Formula; Case; Method; Remark; Solution energy (taking up rock-salt MgO and giving off β-Ga2O3) [eV per Mg]; Change in the vacuum level difference across the slab relative to the undoped slab (surface closer to the dopants minus surface farther away) [eV]
(100)-oriented freestanding β-Ga2O3 (C2/m) film 6 cation layers thick; indexed on a 12.2 × 3.0 × 5.8 Å cell, 2×1 cell, bare, doped with 2 Mg for Ga and 1 O vacancy per 35 Å² cell, dopants in the second cation layer; r2SCAN+rVV10; not checked against measurements; 0.961; -0.45